In6GaSn5 (No. 71) | DFT (r2SCAN) | mean Bader basin volume V_Bader of In 25.9 Å³ | mean Bader basin volume V_Bader of Ga 22.1 Å³ | mean Bader basin volume V_Bader of Sn 28.6 Å³
Ca5SiO4(PO4)2 (No. 19) | DFT (r2SCAN) | mean Bader basin volume V_Bader of Ca 12.0 Å³ | mean Bader basin volume V_Bader of Si 2.8 Å³ | mean Bader basin volume V_Bader of P 2.8 Å³ | mean Bader basin volume V_Bader of O 15.9 Å³
Ti3TaN2 (No. 63) | DFT (r2SCAN) | mean Bader basin volume V_Bader of Ti 11.0 Å³ | mean Bader basin volume V_Bader of Ta 20.3 Å³ | mean Bader basin volume V_Bader of N 11.0 Å³
La2NiPtC (No. 123) | DFT (r2SCAN) | mean Bader basin volume V_Bader of La 21.1 Å³ | mean Bader basin volume V_Bader of Ni 16.4 Å³ | mean Bader basin volume V_Bader of Pt 30.3 Å³ | mean Bader basin volume V_Bader of C 13.1 Å³